[phonons alone in r²SCAN, at 300 K] Ti2TaSi6 (C222): electronic mean free path ℓ at room temperature calculated with r²SCAN = 15.4 nm